Calculated properties

At the GGA-PBEsol level, Mg6SiAl (space group P4/mmm, tetragonal) shows a volume of 19.8 Å³/atom.

According to optB88-vdW, palladium telluride (PdTe2) (space group Pnnm, orthorhombic) has a density of states within about 0.2 eV of the Fermi level of 0.552 states/eV per atom.

According to MACE-MPA-0 (machine-learned potential), silver erbium telluride (AgErTe2) (space group R-3m, rhombohedral) has a bulk modulus of 44 GPa.

At the HISS level, HgHf2I2Br2 (space group C2/m, monoclinic) shows a calculated smallest direct gap of 1.483 eV and a hole mass (harmonic mean over directions) of 0.965 m_e.